Simulation summary

Compound & Space group & Case & experiment & Theory & Remark & Result \\
\hline
tetragonal Cu2 Fe1 Ni9 & P4/mmm & +2.4% uniaxial strain along [001] & - & DFT-r2SCAN & - & volume 11 Å³ per atom \\
rhombohedral Co5 Fe1 Pd1 & R3m & -2.4% uniaxial strain along [11-20] & - & PET-OMat-S (machine-learned potential) & - & energy relative to the unstrained cell 4.693 meV/atom; uniaxial stress, positive in tension -5.689 GPa \\
orthorhombic B4 Fe2 Ta1 & Immm & - & - & BEEF-vdW & doubtful: it includes the strain energy of another functional's geometry & formation energy -0.5 eV per atom \\
trigonal Br3 Cl1 H2 Sc2 & P3m1 & - & - & PET-MAD-S 1.6+D3(BJ) (machine-learned potential) & - & shear modulus (Hill average) 22.96 GPa; Young's modulus (Hill average) 56.95 GPa; elastic constant C11 131.1 GPa; elastic constant C12 33.97 GPa; elastic constant C13 6.70 GPa; elastic constant C33 38.43 GPa \\
UCo2Ni2Sn & Imm2 & - & - & DFT-HSE06 & doubtful: it includes the strain energy of another functional's geometry & formation energy 0.1 eV per atom \\
TiSe2 & R-3m & at 4 GPa & TiSe2 (hexagonal, P-3m1) at ambient pressure: density = 5.26 g/cm³ & r2SCAN+D3(BJ) & - & lattice constant a 3.467 Å; lattice constant c 18.79 Å; density 5.243 g/cm³; mean distance to the nearest neighbour 2.518 Å; shortest distance from Se to its first shell of neighbours 2.518 Å; longest distance from Se to its first shell of neighbours 2.518 Å \\
trigonal Al2 As3 Ga4 P3 & P3m1 & - & - & DFT-PBEsol & - & bulk modulus 78 GPa \\
In2Al6N4Sb3As & Cm & - & - & DFT-PBEsol & - & calculated band gap 0.0 eV \\
cubic calcium peroxide & Pa$\bar{3}$ & - & - & DFT-PBEsol & - & volume 13 Å³ per atom \\
hexagonal titanium monosulfide & P$\bar{6}$m2 & +2.4% biaxial strain in the (11-20) plane, other dimensions held & - & r2SCAN+rVV10 & - & density of states within about 0.2 eV of the Fermi level 0.166 states/eV per atom; mean Fermi velocity 2.319 10⁵ m/s \\
tetragonal Co1 Mo1 Ru3 Ti3 & P4mm & - & - & CHGNet 0.3.0 (machine-learned potential) & - & elastic constant C44 20.65 GPa; Poisson's ratio (Hill average) 0.442; longitudinal speed of sound in a polycrystal 5.054 km/s; transverse speed of sound in a polycrystal 1.630 km/s; elastic Debye temperature 227.4 K \\
hexagonal Cu1 Eu1 & P6$_3$/mmc & - & - & optPBE-vdW & - & magnetic moment 3.7 μB per atom \\